Within B2GP-PLYP-D3(BJ)//ωB97X-D3(BJ), the gas-phase dissociative electron attachment e⁻ + AlMe2(OCH2CF3) → AlMe2 + OCH2CF3⁻ (remark: not checked against measurements) is found to have a thermochemical threshold at 0 K of 2.72 eV.

neutral loss of PF3 on electron ionization of gaseous Pt(PF3)3 (products: Pt(PF3)2⁺ + PF3 + 2 e⁻) was studied in r2SCAN-D4//ωB97X-D3(BJ) (remark: not checked against measurements), where its thermochemical threshold at 0 K equals 10.20 eV.

the electron-induced heterolytic cleavage TeHBr → TeBr⁺ + H⁻ in the gas phase was studied in r2SCAN-D4//ωB97X-D3(BJ) (remark: not checked against measurements), where its thermochemical threshold at 0 K equals 10.40 eV.

Within r2SCAN-D4//ωB97X-D3(BJ), the electron-impact fragmentation of Sb(SH)2 gas into the positive ion Sb(SH)⁺ and the negative ion SH⁻ (remark: not checked against measurements) is found to have a thermochemical threshold at 0 K of 8.17 eV.

the gas-phase dissociative ionization e⁻ + c-C4F7 → C4F6 (SMILES FC1(F)[C]C(F)(F)C1(F)F) + F⁺ + 2 e⁻ (parent molecule: heptafluorocyclobutyl radical) was studied in r2SCAN-D4//ωB97X-D3(BJ) (remark: not checked against measurements), where its thermochemical threshold at 0 K equals 22.71 eV.

the dissociative attachment process e + SeOF2 → F⁻ + SeOF in the gas phase was studied in B2GP-PLYP-D3(BJ)//ωB97X-D3(BJ) (remark: not checked against measurements), where its thermochemical threshold at 0 K equals 0.31 eV.

the gas-phase dissociative ionization e⁻ + Ga(O)Me → GaMe⁺ + O + 2 e⁻ was studied in CCSD(T)//ωB97X-D3(BJ) (remark: not checked against measurements), where its thermochemical threshold at 0 K equals 12.33 eV.

Within CCSD(T)//ωB97X-D3(BJ), the gas-phase dissociative electron attachment e⁻ + BH(OtBu) → B(OtBu) + H⁻ (remark: not checked against measurements) is found to have a thermochemical threshold at 0 K of 1.51 eV.

neutral loss of OH on electron ionization of gaseous IrF3(OH) (products: IrF3⁺ + OH + 2 e⁻) was studied in PBE0-D3(BJ)//ωB97X-D3(BJ) (remark: not checked against measurements; includes a large, rough spin-orbit shift; a ground state's spin is unsure), where its thermochemical threshold at 0 K equals 14.01 eV.

the gas-phase dissociative electron attachment e⁻ + Ta(NtBu)(NEtMe) → Ta(NtBu)⁻ + NEtMe was studied in r2SCAN-D4//ωB97X-D3(BJ) (remark: not checked against measurements), where its thermochemical threshold at 0 K equals 3.12 eV.

Within ωB97M-V//ωB97X-D3(BJ), the gas-phase dissociative ionization e⁻ + MoCl(PMe3)2 → Mo(PMe3)2⁺ + Cl + 2 e⁻ (remark: not checked against measurements) is found to have a thermochemical threshold at 0 K of 8.92 eV.

the gas-phase dissociative ionization e⁻ + IrCp(PF3) → IrCp⁺ + PF3 + 2 e⁻ was studied in PBE0-D3(BJ)//ωB97X-D3(BJ) (remark: not checked against measurements; a ground state's spin is unsure), where its thermochemical threshold at 0 K equals 9.39 eV.